Calculated properties

| crystal | symmetry | case | method | result |
|---|---|---|---|---|
| Mo3N2 | R-3m | - | HSE06+D3 | magnetization M 0.00 Bohr magnetons per atom |
| Ti2N | Cmcm | (012) surface | PBEsol | surface energy σ 2.18 J m-2 |
| CsBS2 | Immm | - | r2SCAN | formation energy -0.99 eV atom⁻¹ |
| FePd2Pt5 | I4/mmm | - | r2SCAN | shear modulus G 77 GPa; modulus of elasticity in tension 208 GPa |
| Ti6AuGa | Pm-3 | - | r2SCAN | formation energy -0.37 eV atom⁻¹ |
| Ag4SiSe4 | I-4 | - | r2SCAN | electronic part of the relative permittivity at the r²SCAN level 8.33 |
| Cs4ZrTe4 | P-1 | - | r2SCAN+rVV10 | cell volume per atom 47.8 A^3/atom |
| Co2Ga2Ge | P-3m1 | (10-10) slab, spin-paired calculation | r2SCAN+rVV10 | work function Φ 4.74 eV |
| Na2MgTe2 | Ibam | (010) surface | r2SCAN | E_vac − E_VBM 5.09 eV |
| Ti8Nb2CrSb5 | I422 | (1 0 0) slab | the study of adsorption in BEEF-vdW (on RPBE's structures) | Bayesian error estimate σ for the adsorption energy of hydrogen (BEEF-vdW) 0.10 eV; Bayesian error estimate for the OH adsorption energy (BEEF-vdW) 0.25 eV; σ_BEEF-vdW(ΔE_ads(H) − ΔE_ads(OH)) 0.16 eV |
| Rh2InTe | P2_1/c | (1 0 0) slab | r2SCAN | work function Φ 4.90 eV |
| Ba2PtO3 | Immm | - | r2SCAN+rVV10 | magnetization M 0.00 Bohr magnetons per atom |
| Cd3BeS4 | P-43m | - | HSE06 | calculated smallest direct gap 2.80 eV; calculated SOC-corrected band gap 2.78 eV |
| CaPtZn | Cmcm | (001) surface | r2SCAN | surface energy σ 0.97 J m-2 |
| ZnGa2O4 | R-3 | V_{O}× | r2SCAN | net moment change per monovacancy (ΔM_vac) 0.00 μ_B |
| Ag2SnTeS2 | Cmc2_1 | - | r2SCAN+rVV10 | ρ_calc 5.45 g/cm3; decomposition energy ΔE_d (compound minus competing phases) 79 meV/atom; cohesive energy (E_coh) 3.30 eV atom⁻¹ |